DFT results

We ran HSE06 hybrid DFT on Sn-site Ta neighboring Sn-site Zn in rutile SnO₂ (space group No. 136) (charge +1, spin 1, about C1 symmetry, nucleus: Sn with 6 O at 2.03 to 2.07 Å, 4.7 Å from the atom with the most spin) (remark: the isotropic part lacks core polarization) and found that its a_iso(¹¹⁹Sn) is 11.5 MHz and its anisotropic ¹¹⁹Sn hyperfine coupling constant b (A∥ = a + 2b) is 0.19 MHz.